r2SCAN predicts that non-crystalline Si–B–O–N (30.8 at.% Si, 6.3 at.% B, 46.5 at.% O and 16.4 at.% N) (remark: a learned potential made the glass) has a static dielectric constant of 5.02.
r2SCAN gives non-crystalline Zr–Ta–O (29.5 at.% Zr, 3.3 at.% Ta and 67.2 at.% O) (remark: a learned potential made the glass) a static dielectric constant of 22.7.
r2SCAN predicts that amorphous Sb20In18Te52S10 (remark: a learned potential made the glass) has a static dielectric constant of 28.6.
r2SCAN gives non-crystalline Zr–Y–Si–Hf–O (15.9 at.% Zr, 6.9 at.% Y, 6.6 at.% Si, 5.2 at.% Hf and 65.5 at.% O) (remark: a learned potential made the glass) a static dielectric constant of 19.1.
r2SCAN predicts that non-crystalline Al–Si–Zr–O–N (18.7 at.% Al, 13.1 at.% Si, 5.6 at.% Zr, 57 at.% O and 5.6 at.% N) (remark: a learned potential made the glass) has a static dielectric constant of 8.56.
r2SCAN predicts that non-crystalline Zr–Hf–Al–O–N (14.1 at.% Zr, 13.8 at.% Hf, 7.4 at.% Al, 60.1 at.% O and 4.5 at.% N) (remark: a learned potential made the glass) has a static dielectric constant of 20.5.
r2SCAN predicts that amorphous Si80Al20 oxynitride with 75% N (remark: a learned potential made the glass) has a static dielectric constant of 7.82.
r2SCAN gives non-crystalline Hf–Sr–O (26.5 at.% Hf, 10.3 at.% Sr and 63.2 at.% O) (remark: a learned potential made the glass) a static dielectric constant of 16.6.
r2SCAN gives non-crystalline AsSbPS (atomic ratio As:Sb:P:S = 50:9:9:32) (remark: a learned potential made the glass) a static dielectric constant of 15.8.
r2SCAN predicts that non-crystalline Si–Al–Y–O–N (33.3 at.% Si, 4.9 at.% Al, 2.9 at.% Y, 20 at.% O and 38.9 at.% N) (remark: a learned potential made the glass) has a static dielectric constant of 8.19.
r2SCAN gives non-crystalline Si–La–O (20.5 at.% Si, 15.4 at.% La and 64.1 at.% O) (remark: a learned potential made the glass) a static dielectric constant of 11.9.
r2SCAN predicts that amorphous Hf87Zr13 oxynitride with 6% N (remark: a learned potential made the glass) has a static dielectric constant of 20.0.
r2SCAN predicts that non-crystalline Ta–Hf–O (21.7 at.% Ta, 8 at.% Hf and 70.3 at.% O) (remark: a learned potential made the glass) has a static dielectric constant of 20.6.
r2SCAN predicts that non-crystalline Zr–Hf–Ti–O (25.3 at.% Zr, 4 at.% Hf, 4 at.% Ti and 66.7 at.% O) (remark: a learned potential made the glass) has a static dielectric constant of 22.1.
r2SCAN predicts that non-crystalline Al–Zr–O–N (36.9 at.% Al, 4.6 at.% Zr, 46.9 at.% O and 11.7 at.% N) (remark: a learned potential made the glass) has a static dielectric constant of 10.5.
r2SCAN gives non-crystalline Si–La–Al–Sr–O (12.8 at.% Si, 10.9 at.% La, 8.5 at.% Al, 6.6 at.% Sr and 61.2 at.% O) (remark: a learned potential made the glass) a static dielectric constant of 11.2.
r2SCAN gives non-crystalline Ge–Ti–Si–O (14.7 at.% Ge, 12.3 at.% Ti, 6.3 at.% Si and 66.7 at.% O) (remark: a learned potential made the glass) a static dielectric constant of 8.23.
r2SCAN gives non-crystalline Nb–Ti–O (22.2 at.% Nb, 7.4 at.% Ti and 70.4 at.% O) (remark: a learned potential made the glass) a static dielectric constant of 24.9.
r2SCAN gives non-crystalline In–Sn–Mg–O (17.5 at.% In, 11.9 at.% Sn, 10.3 at.% Mg and 60.3 at.% O) (remark: a learned potential made the glass) a static dielectric constant of 14.2.
r2SCAN predicts that non-crystalline B–Ca–O–N (29 at.% B, 17 at.% Ca, 41 at.% O and 13 at.% N) (remark: a learned potential made the glass) has a static dielectric constant of 8.57.
r2SCAN predicts that non-crystalline Ga–Zn–Si–O (25.7 at.% Ga, 7.6 at.% Zn, 6.8 at.% Si and 59.8 at.% O) (remark: a learned potential made the glass) has a static dielectric constant of 10.7.
r2SCAN predicts that non-crystalline Hf–Al–O–N (22.7 at.% Hf, 16.5 at.% Al, 41.9 at.% O and 18.8 at.% N) (remark: a learned potential made the glass) has a static dielectric constant of 17.0.
r2SCAN predicts that amorphous Si53B36La11 oxynitride with 48% N (remark: a learned potential made the glass) has a static dielectric constant of 7.53.
r2SCAN predicts that amorphous Si56Mg32Al12 oxide (remark: a learned potential made the glass) has a static dielectric constant of 6.53.
r2SCAN predicts that amorphous Zr61Y24Hf15 oxide (remark: a learned potential made the glass) has a static dielectric constant of 22.6.
r2SCAN predicts that non-crystalline Al–Hf–Si–O–N (13.7 at.% Al, 11.9 at.% Hf, 10.5 at.% Si, 60.7 at.% O and 3.2 at.% N) (remark: a learned potential made the glass) has a static dielectric constant of 10.0.
r2SCAN predicts that non-crystalline La–Hf–Al–O (17.7 at.% La, 11.3 at.% Hf, 8.7 at.% Al and 62.3 at.% O) (remark: a learned potential made the glass) has a static dielectric constant of 20.1.
r2SCAN predicts that non-crystalline GeSiAsTe (atomic ratio Ge:Si:As:Te = 11:11:30:48) (remark: a learned potential made the glass) has a static dielectric constant of 17.0.
r2SCAN predicts that non-crystalline AsSeS (atomic ratio As:Se:S = 7:60:33) (remark: a learned potential made the glass) has a static dielectric constant of 6.72.
r2SCAN gives amorphous Bi58Pb42 oxide (remark: a learned potential made the glass) a static dielectric constant of 22.5.
r2SCAN predicts that non-crystalline Si–Li–O (26.7 at.% Si, 13.2 at.% Li and 60.1 at.% O) (remark: a learned potential made the glass) has a static dielectric constant of 5.30.
r2SCAN gives amorphous Zr67Hf17Ba16 oxynitride with 27% N (remark: a learned potential made the glass) a static dielectric constant of 22.8.